Computed values

compound	system	method	remark	result
the gas-phase oxidative addition Ir(acac)(CO) + HBr → IrH(acac)Br(CO)	acac: acetylacetonate	r2SCAN-D4//ωB97X-D3(BJ)	the same calculation in ωB97M-V missed its lab check on transition metals' reaction enthalpies	ΔH_rxn at 298 K -229.0 kJ/mol
the gas-phase protolysis HfCl3I + HI → HfCl2I2 + HCl	-	ωB97M-V//ωB97X-D3(BJ)	this method missed its lab check on transition metals' reaction enthalpies	ΔH_rxn at 298 K 18.7 kJ/mol; ΔG_rxn (100 °C, 1 bar) 19.6 kJ/mol; ΔG_rxn (200 °C, 1 bar) 20.2 kJ/mol; ΔG_rxn (300 °C, 1 bar) 20.7 kJ/mol; ΔG_rxn (400 °C, 1 bar) 21.3 kJ/mol
the gas-phase ligand exchange PtF6 + SiH2Cl2 → PtHF5 + SiHCl2F	-	PW6B95-D3(BJ)//ωB97X-D3(BJ)	not checked against measurements; a species has a lower, rearranged form; strong spin-orbit coupling is left out	ΔH_rxn at 298 K -244.2 kJ/mol
gas-phase abstraction Ti(N(CH3)2)2Cl2 + CH3 → Ti(N(CH3)2)2Cl + CH3Cl	-	PW6B95-D3(BJ)//ωB97X-D3(BJ)	the same calculation in ωB97M-V missed its lab check on transition metals' reaction enthalpies	ΔH_rxn at 298 K 75.5 kJ/mol
the gas-phase protolysis NbF2I3 + HI → NbFI4 + HF	-	r2SCAN-D4//ωB97X-D3(BJ)	the same calculation in ωB97M-V missed its lab check on transition metals' reaction enthalpies	ΔH_rxn at 298 K 53.2 kJ/mol
RuHCl(CO)3 + BH3 → RuH2(CO)3 + BH2Cl (gas-phase ligand exchange)	-	PW6B95-D3(BJ)//ωB97X-D3(BJ)	not checked against measurements	ΔH_rxn at 298 K -7.5 kJ/mol
GaF3 + Ga(CH3)3 → Ga(CH3)F2 + Ga(CH3)2F (gas-phase ligand exchange)	-	r2SCAN-D4//ωB97X-D3(BJ)	not checked against measurements	ΔH_rxn at 298 K -74.6 kJ/mol
gas-phase ligand exchange ScCl3 + Si(CH3)3(N(CH3)2) → Sc(N(CH3)2)Cl2 + SiCl(CH3)3	-	PW6B95-D3(BJ)//ωB97X-D3(BJ)	not checked against measurements	ΔH_rxn at 298 K 20.5 kJ/mol
the gas-phase abstraction Sn(CH3)4 + CH3 → Sn(CH2)(CH3)3 + CH4	-	ωB97M-V//ωB97X-D3(BJ)	-	ΔH_rxn at 298 K -9.0 kJ/mol; ΔG_rxn (100 °C, 1 bar) -18.2 kJ/mol; ΔG_rxn (200 °C, 1 bar) -20.4 kJ/mol; ΔG_rxn (300 °C, 1 bar) -22.5 kJ/mol; ΔG_rxn (400 °C, 1 bar) -24.5 kJ/mol
the gas-phase oxidative addition CuI + H2O → CuH(OH)I	-	r2SCAN-D4//ωB97X-D3(BJ)	the same calculation in ωB97M-V missed its lab check on transition metals' reaction enthalpies; a species has a lower, rearranged form; a species is a high-lying triplet, not what would really form	ΔH_rxn at 298 K 159.4 kJ/mol
ReF6 + BH3 → ReHF5 + BH2F (gas-phase ligand exchange)	-	PBE0-D3(BJ)//ωB97X-D3(BJ)	not checked against measurements; strong spin-orbit coupling is left out	ΔH_rxn at 298 K -64.1 kJ/mol
insertion IrCl(CO)3(g) + SiF2(g) → Ir(SiClF2)(CO)3(g)	-	ωB97M-V//ωB97X-D3(BJ)	this method missed its lab check on transition metals' reaction enthalpies	ΔH_rxn at 298 K -207.3 kJ/mol; ΔG_rxn (100 °C, 1 bar) -147.5 kJ/mol; ΔG_rxn (200 °C, 1 bar) -130.9 kJ/mol; ΔG_rxn (300 °C, 1 bar) -114.4 kJ/mol; ΔG_rxn (400 °C, 1 bar) -98.0 kJ/mol